Calculations on the reaction O-MoF5* + H2O → O-MoF4(OH)* + HF (co-reactant's ligand exchange; following O-H* + MoF6 → O-MoF5* + HF; the grafted Mo is bonded to two O of the surface) on hydroxylated monoclinic HfO2(-111), with 2.3 terminal OH and 2.3 bridging OH per nm² (1.31 nm² cell) with ωB97M-V//r2SCAN+rVV10 (remark: r2SCAN+rVV10 missed its lab check on barriers; a higher saddle may lie on the way; the barrier may be largely the molecule's release from another site; the reference surface relaxed to a lower form) yield an activation energy with respect to the adsorbed reactant of 1.98 eV, a relative energy of the transition state (zero = separated reactants) of 0.62 eV and an E_a,rev (from adsorbed products) of 0.97 eV.
With HSE06 on r2SCAN geometries, we obtain for a Ga atom (neighbours O at 1.82, 1.82 and 1.83 Å; H at 1.63 Å; nearest metal Zn at 2.66 Å; 1.63 Å from the defect) at interstitial H (charge -1; as H on metal; nearest metals Ga at 1.6 Å, Zn at 1.7 Å, In at 3.3 Å, Ga at 3.4 Å and In at 3.4 Å) in low-density a-InGaZnO4 (ρ = 5.24 g/cm³) (remark: such values missed their lab check; a learned potential made the glass; usually not the lowest form at this charge; the sign means little, as η is near 1) a nuclear quadrupole coupling constant C_Q of ⁷¹Ga of -8.0 MHz and an electric field gradient asymmetry parameter of 0.89.
Calculations on a Cl atom (in a molecule with no bond to the surface; bonded to Si; accepting 2 H bonds from O) of intact adsorbed SiMe3Cl on SiO2 (amorphous, 4.1 surface OH per nm²) (coverage 0.69 per nm²) with PBEsol ΔSCF on r2SCAN+rVV10 geometries (remark: not checked against measurements; one small patch, and a learned potential made the glass; the surface is metastable, as it has a lower form) yield a core-level shift (CLS) of Cl 2p3/2 with respect to Cl bound to Si in the free chlorotrimethylsilane molecule of 0.07 eV.
Calculations on Sr-doped polar orthorhombic ZrO2 (Pca2₁) with Sr on 3.12% of cation sites and charge-compensating vacancies on 1.56% of O sites ((111) film at +3% biaxial strain, one quasi-random Zr31SrO63 cell, uniform polarization reversal with the polar and spacer layers swapping roles) with HSE06 on r2SCAN+rVV10 geometries yield a computed band gap (at the transition state) of 5.27 eV.
With r2SCAN-D4//ωB97X-D3(BJ), we obtain for the gas-phase dissociative ionization e⁻ + TaCl5(CO) → TaCl5⁺ + CO + 2 e⁻ (remark: not checked against measurements) a 0 K thermochemical threshold energy of 10.53 eV.
With ωB97M-V//ωB97X-D3(BJ), we obtain for the AlH⁻ + H2O dissociation channel of gas-phase AlH(OH2)⁻ (a loose complex of fragments) (remark: not checked against measurements) a dissociation energy at 0 K of 0.39 eV.
With PBEsol ΔSCF on r2SCAN+rVV10 geometries, we obtain for a Pt atom (in C2H6Pt; bonded to 2 C, and to 2 Si of the surface) of reacted Pt(MeCp)Me3 (split into C8H13Pt (on Si) and CH3 (on Si)) on bare Si(100), with buckled dimers (p(2×2)) (coverage 0.85 per nm²) (remark: its lab check passed, but had no case like this; its calibration, in a metal, may not carry over; other products may be lower; less sure for a transition metal in a compound) a binding energy E_b of the platinum 4f7/2 level with respect to the vacuum level of the surface without adsorbates (calibrated to one measured line) of 77.42 eV.
With RPBE//rev-vdW-DF2, we obtain for the reaction CH2CCCCH2* → CH2CC* + CH2C* on Ru/Si-terminated CsCl-type RuSi(110) (remark: not checked against measurements) a reaction energy for separately adsorbed reactants and products of -0.34 eV.
Calculations on the gas-phase dissociative electron attachment e⁻ + PMe2Ph → PMePh⁻ + CH3 with B2GP-PLYP-D3(BJ)//ωB97X-D3(BJ) (remark: not checked against measurements) yield a 0 K thermochemical threshold energy of 1.66 eV.
Calculations on one Ar atom in hydrogenated a-SiCN containing 21 atom % H (Si46N32C26H28 supercell) (at one cell's lowest site, centred 2.52 Å from the nearest atom of the undisturbed glass, closest contact Ar to H 2.58 Å) with r2SCAN+rVV10 (remark: not checked against measurements; the glass is a bond-switching model) yield an E_sol (vs. free gas, < 0 if bound) of -0.18 eV and a ZPE correction to the solution energy of 0.01 eV.
With r2SCAN+rVV10, we obtain for the reaction [C2H3O2]* + HfI4 → I* + [C2H3O2]HfI3* at a full inhibitor layer of acetic acid (bound by AcOH → C2H3O2* + ½ H2; 7.6 per nm²), less one molecule per cell, on bare Ru(0001) slab (1.57 nm² cell) (remark: not checked against measurements; a higher saddle may lie on the way; the top may be a constrained point on the way into the layer) a ΔE_TS (vs. separated reactants) of 0.16 eV.
Calculations on tetragonal (P42/nmc) ZrO2 co-doped with Y on 3.12% and Ga on 3.12% of the cation sites, with compensating vacancies on 1.56% of the O sites (stress-free, one quasi-random Zr30YGaO63 cell) with DFT-PBEsol (remark: the same calculation in r2SCAN+rVV10 missed its lab check) yield an energy difference from the polar Pca2_1 phase, E − E(Pca2_1) of -5.4 meV per formula unit.
Calculations on the gas-phase ligand exchange SiHCl3 + Zn(C2H5)2 → SiHCl2CH2CH3 + Zn(C2H5)Cl with PW6B95-D3(BJ)//ωB97X-D3(BJ) (remark: not checked against measurements) yield a ΔH_rxn at 298 K of -92.1 kJ/mol.
With scalar-relativistic r2SCAN, we obtain for an isolated pair of neutral Cr and Hg atoms (lowest electronic state found, classical scattering by the repulsive part of the potential, by centre-of-mass energy) (remark: not checked against measurements) a momentum-transport cross section for collisions at 100 eV of 4.67 Å², a momentum-transport cross section for collisions at 300 eV of 2.88 Å², a momentum-transport cross section for collisions at 1000 eV of 1.61 Å² and a momentum-transport cross section for collisions at 3000 eV of 0.878 Å².
With DFT-PBEsol, we obtain for the band of the antisymmetric Si-C stretch of CH3 bonded to Si (mixed with the rock of CH3 bonded to Si; 2 modes per cell) at the reacting site after the step O-H* + SiMe3Cl → O-SiMe3* + HCl on OH-terminated α-Al2O3(0001) with 15.3 bridging OH nm⁻² (1.4 nm² cell) (remark: not checked against measurements; the product may have lower forms) an out-of-plane IR intensity per cell of 1.3 km/mol.
With r2SCAN+rVV10, we obtain for the band of the umbrella of CH3 bonded to O (3 modes per cell) at the reacting site after the step N-H* + Hf(OMe)4 → N-Hf(OMe)3* + MeOH on β-Si3N4(0001) covered with NH2 (6.0 nm⁻²) and NH (6.0 nm⁻²) (1.5 nm² cell) (remark: not checked against measurements; the product may have lower forms) an out-of-plane IR intensity per cell of 2.4 km/mol.
With ωB97M-V//ωB97X-D3(BJ), we obtain for TiCl2(NSi2H6)⁻ formation by gas-phase elimination of atomic Cl from TiCl3(NSi2H6)⁻ (remark: not checked against measurements) a dissociation energy at 0 K of 4.70 eV.
With HSE06 on r2SCAN+rVV10 geometries, we obtain for wz-AlN with a cation-site Lu concentration of 16.7% ((0001) film at +2% biaxial strain, one quasi-random Al40Lu8N48 cell) (remark: this method missed its lab check) a computed band gap (counting any defect levels) of 4.57 eV.
With ωB97M-V/C-PCM//B3LYP-D4, we obtain for the Si–O bond-breaking reaction of the SiO2 model cluster Si(OH)3-OSiH3 with HF and HCl in water (3 further explicit waters, etchant at 1 mol/L, its parts already together, associative path) (remark: this method missed its lab check) a largest free energy barrier at 25 °C measured from the reactants or any preceding minimum of 63.8 kJ/mol and a lg(k/s⁻¹) per bond from Eyring theory at 25 °C and c(preassociated etchant) = 1 mol/L of 1.6.